Computed values

Crystal & Symmetry & System & Theory & Change in cell volume [%] \\
\hline
Ga4AlN4As & I-4m2 & at 20 GPa & DFT-r2SCAN & -9.775 \\
tetragonal Ru6WNbSi4 & I4/mmm & pressurized to 4 GPa & DFT-PBEsol & -1.351 \\
hexagonal HfTe & P-6m2 & pressurized to 2 GPa & DFT-r2SCAN & -1.826 \\
rhombohedral ordered Cd0.8Hg0.2Se & R3m & pressurized to 2 GPa & DFT-HSE06 & -3.583 \\
rhombohedral CoRuVSi3 & R3m & pressurized to 6 GPa & DFT-r2SCAN & -2.913 \\
tetragonal CdZnPt8Co2 & I4/mmm & pressurized to 10 GPa & DFT-r2SCAN & -3.967 \\
tetragonal ordered Sc0.75In0.25N & I4/mmm & pressurized to 4.5 GPa & DFT-r2SCAN & -2.081 \\
trigonal Mo3WSSe7 & P3m1 & pressurized to 6 GPa & r2SCAN+D3(BJ) & -8.707 \\